DFT results

We ran GGA-PBEsol on the neutral Pt_W defect in W₂Mo₇Pt₃ [Pm] (supercell size: 24 atoms) and found that its density of electronic states g(E) within roughly 0.4 eV on either side of the Fermi level is 0.782 states/eV per atom.

When Ti₂MnTe₆ [P-3m1] is calculated with r²SCAN+rVV10, the density of electronic states g(E) within roughly 0.4 eV on either side of the Fermi level is 0.467 states/eV per atom, the spin polarization P close to the Fermi level is 31.61 % and the largest on-site spin moment is 3.556 μ_B.

We ran MVS on Ta substituting for Co in Heusler TiCo2Al [Fm-3m] (25% Ta) and found that its density of electronic states g(E) within roughly 0.4 eV on either side of the Fermi level is 0.739 states/eV per atom, its spin polarization P close to the Fermi level is 0.00 %, its total spin magnetic moment of the cell is 2.344 μ_B and its largest on-site spin moment is 1.457 μ_B.

We ran DFT-LDA on Ti4Nb3WCu4 [I4mm] and found that its density of electronic states g(E) within roughly 0.4 eV on either side of the Fermi level is 0.834 states/eV per atom.

When Y6GeTe3Se2 [C2/m] is calculated with r2SCAN meta-GGA, the density of electronic states g(E) within roughly 0.4 eV on either side of the Fermi level is 0.398 states/eV per atom.

When Cd substituting for Al in In3Al2P5 [C2/m] (1 in 6) is calculated with HSE12s, the density of electronic states g(E) within roughly 0.4 eV on either side of the Fermi level is 0.377 states/eV per atom.

When B1 InP is calculated with HSE06 hybrid DFT (remark: doubtful), the density of electronic states g(E) within roughly 0.4 eV on either side of the Fermi level is 0.326 states/eV per atom.

We ran HSE06 hybrid DFT on NiCo₂Pd [P3m1] and found that its density of electronic states g(E) within roughly 0.4 eV on either side of the Fermi level is 0.458 states/eV per atom, its spin polarization P close to the Fermi level is -46.84 % and its largest on-site spin moment is 2.099 μ_B.

When the neutral V_Se defect (site 2 of 5) in Zr₄SnSe₅Te₅ [P3m1] (supercell size: 45 atoms) is calculated with HISS, the density of electronic states g(E) within roughly 0.4 eV on either side of the Fermi level is 0.225 states/eV per atom.

We ran HSE06 hybrid DFT on the Fe_Ti defect (6-fold site) in TiO [P-62m] (1 out of 18) and found that its density of electronic states g(E) within roughly 0.4 eV on either side of the Fermi level is 0.107 states/eV per atom, its spin polarization P close to the Fermi level is 15.11 %, its total spin magnetic moment of the cell is 4.789 μ_B and its largest on-site spin moment is 3.552 μ_B.

When Au₂CuSn₄ [C2/m] is calculated with r2SCAN meta-GGA, the density of electronic states g(E) within roughly 0.4 eV on either side of the Fermi level is 0.366 states/eV per atom.

When the Ca_Ta defect (7-fold site) in Ta₃B₄ [Immm] (1 out of 15) is calculated with HSE06 hybrid DFT, the density of electronic states g(E) within roughly 0.4 eV on either side of the Fermi level is 0.189 states/eV per atom.